| formula | space group | system | theory | result |
|---|---|---|---|---|
| 3R-GaSe | - | atomically thin sheet, 2-layer slab | PBE+D3(BJ) | average nearest-neighbor distance 2.462 Å; vertical height h between the lowest and highest atoms 12.76 Å; average layer spacing d$_{avg}$ 7.951 Å |
| monoclinic Ga$_{3}$AlAs$_{2}$Bi$_{2}$ (010) | #8 | film thickness 4.3 Å | DFT (PBE) | average nearest-neighbor distance 2.528 Å; film thickness (nucleus to nucleus) 3.260 Å; closest atom–atom distance 2.447 Å |
| trigonal TiWN (11$\bar{2}$0) | #156 | film thickness 7.5 Å | DFT (PBE) | average nearest-neighbor distance 2.037 Å; film thickness (nucleus to nucleus) 6.033 Å; closest atom–atom distance 1.970 Å |
| orthorhombic VSi (010) | #38 | film thickness 9.0 Å | DFT (PBE) | average nearest-neighbor distance 2.476 Å; film thickness (nucleus to nucleus) 7.395 Å; closest atom–atom distance 2.445 Å |
| rhombohedral LiAgF$_{2}$ (10$\bar{1}$0) | #166 | film thickness 3.4 Å | DFT (PBEsol) | average nearest-neighbor distance 1.909 Å; film thickness (nucleus to nucleus) 2.838 Å; closest atom–atom distance 1.781 Å |
| monoclinic ZrTi$_{5}$N$_{6}$ (100) | #12 | film thickness 12.8 Å | DFT (PBEsol) | average nearest-neighbor distance 2.075 Å; film thickness (nucleus to nucleus) 10.88 Å; closest atom–atom distance 2.009 Å |
| orthorhombic SrSi (100) | #63 | film thickness 7.1 Å | DFT (LDA) | average nearest-neighbor distance 2.795 Å; film thickness (nucleus to nucleus) 4.675 Å; closest atom–atom distance 2.376 Å |
| B2 NiMn | Pm-3m | (110) surface, 8.1 Å film | DFT (PBEsol) | average nearest-neighbor distance 2.432 Å; film thickness (nucleus to nucleus) 6.219 Å; closest atom–atom distance 2.373 Å |